Calculated properties

compound	space group	system	method	result	experiment
AuO	I4_1/a, #88	O-site S, 1 in 16	hybrid DFT (HSE06)	calculated widest band gap in the vicinity of the Fermi level 1.174 eV; calculated energy gap between occupied and unoccupied states 1.174 eV	-
chalcopyrite AgGaS2	I-42d	Mo substituting for Ga, 1 in 10	hybrid DFT (HSE06)	calculated widest band gap in the vicinity of the Fermi level 1.109 eV; calculated energy gap between occupied and unoccupied states 1.109 eV; M_tot per cell 1 μB; largest single-site spin moment (m_max) 0.670 μB	undoped AgGaS2 (I-42d): band gap 2.56 eV